DFT results

We ran PET-OMat-S (machine-learned potential) on Mn3Fe in No. 221 and found that its shear modulus (Hill average) is 80.58 GPa, its Young's modulus (Hill average) is 210.1 GPa, its energy of mixing from Fe and Mn in the Fm-3m structure is -53.64 meV/atom, its Poisson's ratio (Hill average) is 0.303, its longitudinal speed of sound in a polycrystal is 5.931 km/s and its transverse speed of sound in a polycrystal is 3.150 km/s.
We ran r2SCAN+D3(BJ)-ATM on Al2GeSiO7 in No. 8 and found that its energy of formation is -2.80 eV/atom.
When In(Ga) (next to 4 Sb) in Ga2AlAsSb2 in No. 4 (1 in 8) is calculated with PBEsol+D3(BJ) (remark: doubtful: it includes the strain energy of another functional's geometry), the substitution energy is 0.32 eV.
When MgCdO2 in No. 6 is calculated with MACE-MPA-0 (machine-learned potential), the shear modulus (Hill average) is 29.49 GPa, the Young's modulus (Hill average) is 80.10 GPa, the highest zone-centre vibration of the computed cell is 558.5 cm⁻¹, the Poisson's ratio (Hill average) is 0.358, the longitudinal speed of sound in a polycrystal is 5.264 km/s and the transverse speed of sound in a polycrystal is 2.473 km/s.
We ran HSE06@PBE on Zn2SSe in No. 160 and found that its calculated widest gap near the Fermi level is 2.371 eV and its calculated gap between filled and empty levels is 2.371 eV.
When a neutral Sb-on-In antisite in InAl2Sb3 in P3m1 (24-atom cell, from the pure elements) is calculated with PBEsol (remark: doubtful: it includes the strain energy of another functional's geometry), the defect formation energy is 1.51 eV.
We ran SevenNet-l3i5 (machine-learned potential) on the (100) surface plane of Ge5Si in No. 119 (6.1 Å film, hydrogen-capped) and found that its surface energy relative to the bulk and H2 molecules is 0.407 J/m².
We ran PW91 on the (100) surface of Sc2Ni2Sn in P4/mbm (7.1 Å film) and found that its density of states within about 0.2 eV of the Fermi level is 0.748 states/eV per atom.
We ran HSE06@PBE on a (110) surface slab of InSb (about 12 Å thick) and found that its calculated band gap is 0.90 eV.
We ran PBEsol on the (11-20) surface plane of WC-type NbN (5.9 Å film) and found that its mean distance to the nearest neighbour is 2.103 Å, its distance between the film's outermost nuclei is 4.196 Å and its shortest distance between two atoms is 2.044 Å.
When the (010) surface of Ga2AlNAs2 in Imm2 (7.7 Å film) is calculated with optB88-vdW (remark: doubtful: it includes the strain energy of another functional's geometry), the surface energy is 0.68 J/m2.
When zinc-blende CdSe is calculated with BLYP, the highest zone-centre vibration of the computed cell is 173.9 cm⁻¹.
When neutral V(O) (6-fold site) in LaYAl2O6 in No. 155 (40-atom cell) is calculated with PBE, the mean outward shift of the defect site's first shell of neighbours is 0.002 Å and the largest shift of a host atom is 0.263 Å.
We ran PBE on the (110) surface plane of MnNiO2 in No. 123 (6.5 Å film) (remark: not the ground state) and found that its calculated band gap is 0.00 eV.
When neutral V(Te) in InGaTe2 in No. 166 (28-atom cell, from the pure elements) is calculated with PET-OMAD-S (machine-learned potential), the defect formation energy is 1.65 eV.
When neutral V(Pt) in Li2PtH4 in No. 139 (28-atom cell, from the pure elements) is calculated with PBEsol, the defect formation energy is 2.81 eV.